Simulation summary

At the r2SCAN+rVV10 level, CCl4 adsorbed on bare Cu(111) (coverage 1.14 per nm², intact) (remark: this method missed its lab check; at best metastable, as a reacted form is lower in r2SCAN+rVV10) shows an adsorption energy (negative if bound) of -0.56 eV. At the r2SCAN level, SiO2 [P3121] (α-quartz structure, in compression along [10-10], other stresses relaxed) shows a stiffness of the softest long-wavelength acoustic mode at 22% compressive strain of 3.7 GPa. At the ωB97M-V//ωB97X-D3(BJ) level, the gas-phase dissociation Sn(CH2Ph)Cl3 → Sn(CH2Ph)Cl2 + Cl (remark: not checked against measurements) shows a bond dissociation energy at 0 K of 3.68 eV. According to PBEsol, wurtzite ZnO with Mg on 58.3% of the cation sites (stress-free, one quasi-random Mg28Zn20O48 cell, uniform polarization reversal through the layered hexagonal structure) (remark: the same calculation in r2SCAN+rVV10 missed its lab check; real films switch at far lower fields) has an intrinsic coercive field from the maximum slope of the switching path, forward of 8.1 MV/cm and an Ec,int from the path's maximum slope, backward direction of 8.2 MV/cm. According to CCSD(T)//ωB97X-D3(BJ), the gas-phase DEA reaction e⁻ + SnI → Sn⁻ + I (remark: not checked against measurements) has an Eth (thermochemical, 0 K) of 1.43 eV. At the HSE06 on r2SCAN geometries level, an O atom (bonded to 3 Ga; 3.03 Å from the defect) at interstitial H (charge -1; as a hydroxyl; nearest metals Ga at 2.6 Å, Zn at 2.7 Å, Ga at 3.1 Å, Ga at 3.2 Å and Ga at 3.3 Å) in amorphous gallium-zinc oxide (5:1 Ga:Zn) (remark: such values missed their lab check; a learned potential made the glass; metals trap two of the electrons, and in HSE06 such forms are almost never as stable as charge +1; includes a lasting rearrangement of the glass) shows a ¹⁷O quadrupole coupling constant (C_Q) of 4.58 MHz. At the optB88-vdW//rev-vdW-DF2 level, SiHCl3* -> SiHCl2* + Cl* on δ-Ni2Si(100) with Ni termination, in the b < a < c setting (remark: the same calculation in rev-vdW-DF2 missed its lab check; it probably has a faster way to split) shows an Ea from the adsorbed reactant of 0.28 eV and a transition-state level on the energy profile, with the gas-phase reactant as zero of -1.24 eV. At the r2SCAN ΔSCF on r2SCAN+rVV10 geometries level, an N atom (bonded to 2 C and Hf, and to Ga of the surface) of intact adsorbed HfCp(NMe2)3 on a-InGaZnO4 (6.9 OH/nm²) (coverage = 0.86/nm2) (remark: not checked against measurements; one small patch, and a learned potential made the glass; the surface is metastable, as it has a lower form) shows a N 1s core-level shift relative to N bonded to 2 C and one Hf in gas-phase CpHf(NMe2)3 of 0.29 eV, an initial-state N 1s CLS (ref.: N bonded to 2 C and Hf in gas-phase HfCp(NMe2)3) of 1.20 eV and a final-state (relaxation) contribution to the N 1s binding-energy shift vs N bound to 2 C and one Hf in gaseous CpHf(NMe2)3 of -0.91 eV.